DFT results

At the PBE0-D3(BJ)//ωB97X-D3(BJ) level, the gas-phase ion-pair formation e⁻ + SiMe3(OPh) → SiMe2(OPh)⁺ + CH3⁻ + e⁻ (remark: not checked against measurements) shows a thermochemical threshold at 0 K of 10.01 eV. At the ωB97M-V//ωB97X-D3(BJ) level, the gas-phase dissociation AsH2(iPr)⁺ → AsH(iPr) + H⁺ (remark: not checked against measurements) shows a D(0 K) of 7.89 eV. At the scalar-relativistic PBE0 level, a free pair of neutral titanium and iron atoms (lowest state found, referenced to the free atoms) (remark: not checked against measurements) shows a two-body interaction energy at 0.2 Å separation of 10642.8 eV, a two-body interaction energy at 0.25 Å separation of 6526.7 eV, a two-body interaction energy at 0.3 Å separation of 4174.9 eV, a two-body interaction energy at 0.35 Å separation of 2799.1 eV, a two-body interaction energy at 0.4 Å separation of 1965.4 eV and a two-body interaction energy at 0.45 Å separation of 1433.3 eV. At the r2SCAN level, a Ge dangling bond (backed by two Ge and one Si) with added H near the interface of SiO2 on relaxed Si0.25Ge0.75(001) (in the Si0.25Ge0.75, 0.5 Å away from interface 2) (remark: one site in one model; this method missed its lab check) shows a length of the Ge-H bond, charge 0 of 1.528 Å, a harmonic Ge-H stretch frequency at charge 0 of 2117 cm⁻¹, an anharmonic Ge–H stretching frequency, charge state 0 of 2054 cm⁻¹, a harmonic Ge–²H stretching frequency, charge state 0 of 1508 cm⁻¹ and an anharmonic ν(Ge-D), q = 0 of 1476 cm⁻¹. According to PBEsol on r2SCAN+rVV10 geometries, an unsupported 6-cation-layer (001) slab cleaved from ferroelectric o-HfO2 (Pca21) (polar axis c, 1×2 cell, with 2 × (OH⁻ added on the positive face and H⁺ added on the negative face), doped with 1 N for O and 1 F for O per 52 Å² cell, dopants in the outermost cation layer at the polarization's negative face) (remark: not checked against measurements; sensitive to the arrangement of H) has an E_vac offset change vs. undoped film (P+ face minus P− face) of -0.89 eV. According to transition-state theory on rev-vdW-DF2//r2SCAN+rVV10, dichlorobis(cyclopentadienyl)hafnium adsorbed on amorphous MoO3 with 4.1 × 10¹⁴ OH/cm² (model of Mo native oxide) (cell footprint 1.46 nm², gas pressure set to 10 Pa) (remark: not checked against measurements; one patch of a glass that a learned potential made) has a log10(equilibrium coverage) of the molecularly adsorbed species at 250 °C, as a fraction of sites and with reactions neglected of -6.9. According to r2SCAN, an O atom (bonded to 1 In and 3 Zn; 3.28 Å from the defect) at an O vacancy (charge 0; the missing O was bonded to 1 In and 3 Zn; nearest metals In at 1.6 Å, Zn at 1.8 Å, Zn at 2.2 Å, Zn at 2.6 Å and In at 3.2 Å) in a-InGaZnO4 (remark: such values missed their lab check; a learned potential made the glass) has a nuclear quadrupole coupling constant C_Q of ¹⁷O of -2.71 MHz and an electric field gradient asymmetry parameter of 0.39. According to scalar-relativistic ωB97M-V, a free pair of neutral cobalt and tellurium atoms (lowest state found, referenced to the free atoms) (remark: not checked against measurements) has a two-body interaction energy at 0.3 Å separation of 8720.0 eV, a two-body interaction energy at 0.35 Å separation of 5882.7 eV, a two-body interaction energy at 0.4 Å separation of 4113.9 eV, a two-body interaction energy at 0.45 Å separation of 2958.9 eV, a two-body interaction energy at 0.5 Å separation of 2118.5 eV and a two-body interaction energy at 0.6 Å separation of 1132.0 eV. At the rev-vdW-DF2 level, C5H5 adsorbed on the Al/Co-terminated CoAl(110) surface (supercell area of 1.6 nm²) shows a work function at a coverage of 0.6 per nm² of 4.55 eV, a mean Bader charge per adsorbate at 0.6 per nm² of -1.01 e, a work function at a coverage of 1.3 per nm² of 4.23 eV, a mean Bader charge per adsorbate at 1.3 per nm² of -1.05 e, a work function at a coverage of 1.9 per nm² of 4.04 eV and a mean Bader charge per adsorbate at 1.9 per nm² of -0.98 e. According to PBEsol, the band of the rock of BH2 bonded to two Ge (one mode per cell) at the reacting site after the step BH3(g) + H* → BH2* + H2(g) (at a surface Ge atom next to Ge) on H-passivated Si(001)-2×1 (2.4 nm² surface cell) (remark: not checked against measurements; the product may have lower forms) has an IR band intensity per simulation cell (electric field along the surface normal) of 0.0 km/mol. At the transition-state theory on r2SCAN+rVV10 (no better than guessing on published processes) level, the initial uptake of HfCl4 after the inhibitor butyl(dimethylamino)dimethylsilane (100 Pa; a layer with a one-molecule gap in each cell wherever it stays) on pair of bare Cu(111) and, as its reference, amorphous SiO2 with 4.1 OH/nm² (gas-phase precursor at a pressure of 10 Pa) (remark: this method missed its lab check on sticking probabilities; first steps on ideal surfaces, not a film's selectivity; one patch of a glass that a learned potential made; the slab has a lower form; this approach missed its lab check on selectivity; uptake on Cu(111) is rough; uptake on SiO2 may be too high) shows a base-10 logarithm of the uptake rate on Cu(111) relative to SiO2 at 150 °C of 0.5. According to r2SCAN+rVV10, a short-circuited TiN(111)/Al0.67Sc0.33N(0001)/TiN(111) capacitor with a wurtzite film and Ti-terminated electrodes (8 cation planes thick, ordered alloy with zigzag chains of the rarer cation, rock-salt TiN strained to fit the film, single domain, with 1/3 N added for each outermost cation at its top interface, polarized away from the top interface) (remark: not checked against measurements; the electrode is strained by up to 5.6%; an interface reacted; includes any change in the interface's reconstruction) has an energy change on adding nitrogen to the stoichiometric interface from N2 at 0 K, no correction applied of -1.30 eV per N added.